Computed values

With HSE06, we obtain for In replacing Hf (In_Hf) in t-HfO2 (remark: a further charge may be stable; not checked against measurements) a highest thermodynamically stable charge state of 1 e and a q_min (lowest stable charge state) of -3 e.

With PBEsol on HSE06 geometries, we obtain for N on O's site next to Zr on La's site in hexagonal La2O3 (space group P-3m1) (charge +3, spin 1/2, on the O site with 4 La at a mean 2.39 Å, about C1 symmetry, nucleus: La with 6 O at 2.33 to 2.74 Å and 1 N at 2.57 Å, 2.57 Å from the atom with the most spin) a Voronoi spin population of the atom of -0.001 electrons.

With PBEsol + Landauer transport, we obtain for the (21-31) twin boundary in hcp ruthenium containing cobalt impurities (on Ru sites, solute coverage 3.21 atoms/nm²) (remark: the same calculation in r2SCAN missed its lab check on pure metals' clean boundaries; what a magnetic solute adds depends strongly on the functional; the functionals differ on the solute's moment; may not be converged; its magnetic state is unsure) a spin-resolved specific resistance (spin up) of 1.53 fΩ m² and a specific resistance of the spin-down channel of 1.53 fΩ m².

Calculations on an isolated 3.02 nm thick (0001) slab of MoP (space group P-6m2) (19-atomic-layer slab, Mo termination on both surfaces, ordered O overlayer adsorbed on the upper one at a coverage of 5.5 atoms/nm²) with PBEsol + non-self-consistent spin-orbit coupling on rescaled r²SCAN geometries yield an electronic density of states D(EF) per atom of the conducting material of 0.489 states/(eV atom).

Calculations on Mo/Si-terminated tetragonal MoSi2(110) with one Si atom 4.5 Å below the surface replaced by Zr with r²SCAN+rVV10 on rescaled rev-vdW-DF2 geometries (remark: the same calculation in rev-vdW-DF2 missed its lab check on pure metals) yield a substitutional energy of Zr at the Si site (μ_Zr and μ_Si from the pure solids) of 1.99 eV.

With HISS, we obtain for interstitial H near the Al2O3/InAs(001) interface, the InAs being In-terminated (4.5 Å into the amorphous Al2O3 from interface 2, the lower cation-terminated (001) face of InAs against Al2O3, bonded to 1 O at charge +1, bonded to 2 Al at charge -1, Fermi level at the VBM of InAs, against H2 molecules) (remark: one site in one model; its depth differs with its charge; not checked against measurements) a formation energy for a defect charge of -1 of 2.61 eV.

With r²SCAN on r²SCAN+rVV10 geometries, we obtain for one Ne atom in amorphous-phase Ga2O3 (at one cell's bottleneck, in a ring of 4 Ga and 4 O atoms, centred 1.59 Å from the nearest atom of the undisturbed glass, closest contact Ne to O 2.20 Å) (remark: not checked against measurements; a learned potential made the glass) a percolation barrier for permeation through the glass, measured from the free gas of 2.52 eV and a migration barrier from the lowest-energy site to the highest saddle point on the most favorable path through the glass of 2.31 eV.

With HSE06 on r²SCAN geometries, we obtain for an O atom (bonded to 3 In and 1 Zn at 1.95 to 2.22 Å) in amorphous indium zinc oxide with an atomic In:Zn ratio of 1:1 (pristine structure from quench run 7) (remark: such values missed their lab check; a learned potential made the glass) an oxygen-17 quadrupolar coupling C_Q of 3.33 MHz.

With PBEsol, we obtain for a single Pt adatom on Ir(111) under 3% of biaxial compression (remark: not checked against measurements) a lowest-barrier direction's hop activation energy of 0.271 eV.

Calculations on tetragonal P42/nmc ZrO2 with La and W substituting 12.5% and 6.25% of the cations, respectively (stress-free, Zr26La4W2O64 SQS supercell, one configuration) with LDA (remark: the same calculation in r2SCAN+rVV10 missed its lab check; the tetragonal cell is distorted, and is tetragonal only on average; the cell is held, and may deform if free; functionals disagree widely) yield an εr^S (static, mean) of 35.2, a lowest principal clamped static permittivity ε^S of 28.0, an intermediate principal low-frequency dielectric constant at constant strain, ionic plus electronic of 36.5 and an ε_max^S (static, largest principal value) of 41.1.

Calculations on gaseous SiCl2I (name: dichloroiodosilyl radical) with binary-encounter-Bethe (BEB) theory on G0W0 levels//ωB97X-D3(BJ) (remark: not checked against measurements) yield an incident electron energy at maximum ionization cross section of 61 eV.

With rev-vdW-DF2, we obtain for Ta(CH3)3Cl adsorbed on the C2H5-precovered Al-terminated Al3Ta(110) surface (2.9 C2H5/nm²) (simulation cell of 1.4 nm² in the surface plane) (remark: this method missed its lab check on clean surfaces) a reaction energy to form it from solid tantalum and gaseous CH4, HCl and H2 of 0.35 eV and a ΔΔE_ads vs. clean surface (positive = weaker binding) of 0.23 eV.

With HSE06, we obtain for N replacing As complexed with a vacant Ga site (N_As–Va_Ga) in zinc blende GaAs (space group F-43m) (lowest-energy configuration for each charge state) a relaxation volume for q = -3, EF at the VBM of -31.4 Å3, a relaxation volume of the defect with charge -3, electron chemical potential at the CBM of -88.1 Å3, a ∂E^f/∂ε_biax, (001) plane, tensile ε > 0, q = -3, EF = VBM of 163 meV/%, a minimum ∂E_form/∂ε over orientations, uniaxial tension along [110] with lateral relaxation, charge state -3, Fermi level at Ev of 52 meV/% and a max. dE_f/dε over orientations (uniaxial stress ∥ [110], tensile ε > 0, q = -3, EF = E_VBM) of 108 meV/%.

With rev-vdW-DF2, we obtain for the band of the bend of OH bonded to Si (the 2nd highest in wavenumber of 4 such; one mode per cell) at the reacting site after the step O-H* + Hf(NMe2)4 → O-Hf(NMe2)3* + HNMe2 on 4H-SiC(0001):OH (1 OH per top Si) (lateral cell size 1.0 nm²) (remark: an idealized termination; the product may have lower forms) a harmonic frequency ω of 998 cm-1.

With r²SCAN+rVV10, we obtain for a gain peak (mostly the rock of CH3 bonded to C) in the infrared difference spectrum (after less before, reacting groups only, field normal to the surface, 20 cm-1 line width) of the step Hf(NEtMe)4 → Hf(NEtMe)3* + NEtMe* on bare (0001)-oriented β-Si3N4 surface (lateral cell size 1.5 nm²) (remark: not checked against measurements; the product may have lower forms) a ΔIIR gained per cell (equal-height single line) of 4.8 km/mol.

With ωB97X-D3(BJ), we obtain for the reactant complex of the gas-phase reaction Mo(CO)5 + Si(OH)3(Si(OH)3) → Mo(Si(OH)3)2(CO)5 (singlet; second reactant: a molecular model of an oxygen vacancy, which is an Si-Si bond; surface modeled: silica) a Si···Si separation for the bond broken by the reaction of 2.32 angstrom, a Mayer bond index of the scissile Si–Si bond of 0.88, a Mo–Si distance for the shorter bond formed in the reaction of 3.48 angstrom, a bond order from Mayer analysis of the shorter Mo–Si bond formed on going from reactants to products of 0.00, a bond distance d_Mo–Si of the longer bond created by the reaction of 4.42 angstrom and a Mayer bond order (MBO) of the longer Mo–Si bond made in the reaction of 0.00.